fluorinated (110)-oriented rutile SnO<sub>2</sub> with a surface fluorine concentration of 9.3 atoms nm⁻², reaction Sn* + 4 F* + 2 SiI4(g) → Sn vacancy + SnF2I2(g) + 2 SiFI3(g) at a top Sn atom (originally bonded to 5 O and 1 F), 1.29 nm² cell by ωB97M-V//r2SCAN+rVV10 (remark: r2SCAN+rVV10 missed its lab check on which materials etch; sensitive to the slab's thickness) -> overall reaction energy per atom removed 3.43 eV
α-quartz SiO<sub>2</sub>(0001) (9.7 geminal Si–OH per nm²) modified with HCl at 4.2 nm⁻², recoil ejection of Cl from the surface, kick along the outward normal to the Cl atom, which has no covalent bonds to the surface and lies 1.03 Å below the highest atom, 1.44 nm² cell at 0 K, one trajectory after a recoil of 2.07 eV, the departing fragment being the kicked atoms with any ligands that hung on them, less any that have broken away by r2SCAN molecular dynamics (remark: may be off, as the trajectory didn't conserve energy well) -> kinetic energy of the departing fragment along the normal (at 155.8 fs) 0.41 eV, kinetic energy of the departing fragment along the normal (at 193.09 fs) 0.23 eV, kinetic energy of the departing fragment along the normal (at 243.39 fs) 0.13 eV, kinetic energy of the departing fragment along the normal (at 294.81 fs) 0.19 eV, kinetic energy of the departing fragment along the normal (at 342.34 fs) 0.16 eV, kinetic energy of the departing fragment along the normal (at 394.16 fs) 0.19 eV
polar Pca2₁ phase of HfO<sub>2</sub> with 12.5 cat.% Al and compensating vacancies on 3.12% of O sites, (111) film at 0% biaxial strain, one quasi-random Hf28Al4O62 cell, uniform polarization reversal with oxygen crossing the cation planes, through Pbcm by r2SCAN (remark: the same calculation in r2SCAN+rVV10 missed its lab check; a more distorted form of the stress-free polar phase is lower; real films switch at far lower fields) -> intrinsic coercive field from the path's steepest slope (forward) 21.1 MV/cm, intrinsic coercive field from the path's steepest slope (backward) 18.6 MV/cm
Co(CO)<sub>3</sub>(NO) adsorbed on a silicon-terminated CoSi<sub>2</sub>(111) slab precovered with 8.1 hydrogen atoms per nm², 1.12 nm² cell by RPBE//rev-vdW-DF2 (remark: the same calculation in rev-vdW-DF2 missed its lab check on clean surfaces; the layer rearranges into a lower form than its reference) -> adsorption energy (negative if bound) 0.21 eV, change in adsorption energy from the clean surface (positive if weaker) 0.00 eV
wurtzite gallium(III) nitride (space group P6<sub>3</sub>mc), In<sub>Ga</sub>–B<sub>Ga</sub> complex, charge +1, C1 symmetry, local vibrational mode: the 6th highest of 9, mostly of atoms other than the defect's B, in a phonon gap by r2SCAN (remark: its lab check passed, but had no case like this) -> harmonic wavenumber 485 cm-1, harmonic wavenumber (¹⁵N in place of ¹⁴N at an N 1.51 Å from the defect's B) 477 cm-1
monoclinic ZrO2 (space group P21/c), Ca on Zr's site next to Nb on Zr's site, in its lowest form at each charge by DD-r2SCAN (remark: not checked against measurements) -> relaxation volume (charge -2, Fermi level at the valence band top) 6.8 Å³, relaxation volume (charge -2, Fermi level at the conduction band bottom) 6.2 Å³
InGaZnO<sub>4</sub> (amorphous, surface OH: 6.9 nm⁻²), band of the antisymmetric Zn-O stretch of O bonded to Al and two Zn (one mode per cell) at the reacting site after the step O-AlCl2* + H2O → O-AlCl(OH)* + HCl (earlier: AlCl3 monomer binds at O-H and loses Cl as HCl), 1.2 nm² cell by r2SCAN+rVV10 (remark: such values missed their lab check in r2SCAN+rVV10; one small patch, and a learned potential made the glass; noisy force constants; the product may have lower forms) -> harmonic wavenumber 473 cm-1, harmonic wavenumber with D in place of H 472 cm-1
amorphous HfO<sub>2</sub> surface with F at an areal density of 6.7 atoms/nm², surface Hf atom (bonded to 3 O and 3 F, and to O of the adsorbate; 2.7 Å below the adsorbate-free surface's top heavy atom) beside intact adsorbed MeOH, coverage 0.84 per nm² by r2SCAN+rVV10 (remark: one small patch, and a learned potential made the glass; the surface is metastable, as it has a lower form; a bond of the surface opens) -> shortest bond length Hf-O 1.97 Å, longest bond length Hf-O 2.04 Å, shortest bond length Hf-F 2.21 Å, longest bond length Hf-F 2.23 Å, bond length Hf-O (to the adsorbate) 2.21 Å
HfO<sub>2</sub>:(Y,Mo) in the polar Pca2₁ phase, on 12.5% and 6.25% of cation sites respectively, stress-free, one quasi-random Hf26Y4Mo2O64 cell, single domain, axis 1 the long one and 3 along the polarization as counted from fluorite by PBEsol (remark: not checked against measurements) -> piezoelectric constant e33 -1.59 C/m², piezoelectric constant e31 -2.04 C/m², piezoelectric constant e32 -1.58 C/m², piezoelectric constant e15 -0.31 C/m², piezoelectric constant e24 0.66 C/m²
zirconium monocarbide (ZrC) (space group Fm-3m), vacancy-assisted Sb migration, on C's site, paired with a vacancy of C, rich limits set by the pure elements or spontaneous vacancies, ignoring other compounds by optB86b-vdW on r2SCAN geometries (remark: the same calculation in r2SCAN missed its lab check; diffusion in real samples may be far faster) -> activation energy of diffusion with equilibrium vacancies (Zr-rich) 3.26 eV, activation energy of diffusion with equilibrium vacancies (C-rich) 4.45 eV
a Si dangling bond (backed by three Si) with added O near the interface of HfSiO4 on Si(001), 0.6 Å into the Si from interface 2, the lower (001) face of Si against HfSiO4 by HISS (remark: one site in one model; shallow levels aren't counted; a lower structure may be missing; the passivant also bonds to other atoms; the defect moves or rebonds away from this site; includes a wider rearrangement of the stack; its rebonding leaves an atom further out short of a bond) -> stable charge with the Fermi level at the VBM of Si 1 e, stable charge with the Fermi level at the CBM of Si -1 e
HfO<sub>2</sub>/Ge(001) interface, Ge dangling bond (backed by three Ge) with added F (charge 0; at the interface; nearest its centre are F at 0.9 Å, Ge at 0.9 Å and Ge at 2.7 Å) in a stack by PBEsol on HSE06 geometries (remark: atoms' shifts narrowly missed their lab check; one small model of the interface) -> initial-state Ge 2p binding-energy shift caused by the defect (one atom 0.9 Å from the defect's centre) 0.54 eV, initial-state Ge 2p binding-energy shift caused by the defect (one atom 2.7 Å from the defect's centre) 0.02 eV, initial-state Ge 2p binding-energy shift caused by the defect (one atom 3.0 Å from the defect's centre) 0.10 eV, initial-state Ge 2p binding-energy shift caused by the defect (one atom 3.1 Å from the defect's centre) 0.12 eV, initial-state Hf 4f binding-energy shift caused by the defect (one atom 3.3 Å from the defect's centre) 0.14 eV, initial-state O 1s binding-energy shift caused by the defect (one atom 3.5 Å from the defect's centre, the lower in value of 2 sorts there) -0.09 eV
H_int in a-InGaSnZnO, In:Ga:Sn:Zn = 2:1:1:2, 145-atom sample no. 6, Fermi level at the conduction band minimum, against ½H2 by HSE06 (remark: a learned potential made the glass; not checked against measurements) -> formation energy at the most stable site (charge +1) -1.52 eV, formation energy at the most stable site (charge -1, counting only the hydride at -1) 0.88 eV
amorphous oxide of In and Ga in the atomic ratio 1:1, In atom (bonded to 6 O; 2.77 Å from the defect) at interstitial H (charge -1; as H on metal; nearest metals Ga at 1.5 Å, In at 2.0 Å, In at 2.8 Å, Ga at 3.1 Å and In at 3.5 Å) by r2SCAN (remark: such values missed their lab check, which had only other elements; a learned potential made the glass; usually not the lowest form at this charge) -> quadrupole coupling C_Q of ¹¹⁵In -97 MHz, field-gradient asymmetry η 0.13
bare W(110) surface, surface W atom (bonded to H and 10 W; level with the adsorbate-free surface's top heavy atom; one of 2 alike) beside the adsorbed product of the step OH* → O* + H* (earlier: OH is adsorbed alone), coverage 0.88 per nm² by r2SCAN+rVV10 (remark: the product may have lower forms) -> bond length W-H 2.06 Å, shortest bond length W-W 2.65 Å, longest bond length W-W 3.19 Å
the reaction RhCl(PF3)2* → Rh(PF3)2* + Cl* on Rh(211) precovered with 4.5 Si per nm², 1.78 nm² cell by harmonic transition-state theory on optB88-vdW//rev-vdW-DF2 (remark: the same calculation in rev-vdW-DF2 missed its lab check on clean surfaces' barriers; a bond is so stretched that an adsorbate may be little more than its pieces; it may split as it lands; the barrier may be far too high, as the path may not begin at the reactant's lowest pose; the barrier may be far too high, as the top wasn't joined to the reactant; no saddle, as the path falls straight to the products; may be too fast, as any rise to the separated fragments isn't counted) -> log10 of the forward rate constant in s⁻¹ (200 °C) 9.5, log10 of the forward rate constant in s⁻¹ (300 °C) 10.0, log10 of the forward rate constant in s⁻¹ (400 °C) 10.3